Within TASK, V_O+F near the interface of Al₂O₃ and In-terminated InAs(001) (0.4 Å into the amorphous Al2O3 from interface 1, the upper cation-terminated (001) face of InAs against Al2O3) (remark: one site in one model; one charge is only metastable; includes a wider rearrangement of the stack; the same calculation in HSE06 missed its lab check) is found to have a (+1/-1) charge transition level above the VBM of InAs of 1.24 eV.